Computed values

We ran ωB97X-D3(BJ) on gaseous MnCp(CO)(OH2) (name: aqua(carbonyl)(cyclopentadienyl)manganese) (remark: a ground state's spin is unsure) and found that its shortest center-to-ligand Mn-C distance is 1.935 Å, its longest center-to-ligand Mn–C distance is 2.395 Å, its Mn–O distance (center to ligand) is 2.329 Å, its θ(C-Mn-Cp) is 147 degrees, its C–Mn–O angle is 98 degrees and its θ(Cp-Mn-O) is 114 degrees.